A surface O atom (bonded to Ru, and to Si of the adsorbate; 0.8 Å above the adsorbate-free surface's top heavy atom) beside reacted SiH3Cl (split into ClHSi (on O and Ru) and 2 × H (on Ru)) on Ru(0001) slab with an ordered (2×2) overlayer of O adatoms in threefold hcp positions (¼ monolayer) (adsorbate coverage of 0.99 per nm²) was studied in r2SCAN+rVV10 (remark: other products may be lower), where its bond length O-Ru equals 2.04 Å and its bond length O-Si (to the adsorbate) equals 1.62 Å.